Crystal; Case; Theory; Remark; Result
4H-SiC; C self-interstitial paired with a Mg-on-Si substitution, 4H polytype, charge 0, C1 symmetry, local vibrational mode: the highest of 2, mainly a stretch of C-C; HSE06 at r2SCAN's lattice; the structure may be metastable in r2SCAN; harmonic vibrational frequency 2041 cm-1
monoclinic ZrO2; H interstitial paired with a Hf-on-Zr substitution, charge +1, C1 symmetry, local vibrational mode: the highest of 2, mainly a stretch of O-H; RPBE at r2SCAN's lattice; -; harmonic vibrational frequency 3444 cm-1
Si(001)-(2×1):H surface (termination intact outside the sites involved); band of the antisymmetric Si-H stretch of SiH3 bonded to Si (2 modes per cell) at the reacting site after the step Si2H6(g) → Si2H5* + H* (at the two atoms of one dimer (bare Si and bare Ge)), 2.4 nm² cell; rev-vdW-DF2; the product may have lower forms; ω_harm (intensity-weighted mean) 2148 cm-1
NH2/NH-terminated β-Si3N4(0001) (6.0 NH2 nm⁻², 6.0 NH nm⁻²); "band of the symmetric N-C stretch of CH3 bonded to N (mixed with the rock of CH3 bonded to N; one mode per cell) at the reacting site after the step N-H* + SiMe2(NMe2)2 → N-SiMe2(NMe2)* + HNMe2, 1.5 nm² cell"; DFT-PBEsol; "such values missed their lab check in r2SCAN+rVV10; the product may have lower forms"; harmonic frequency 978 cm-1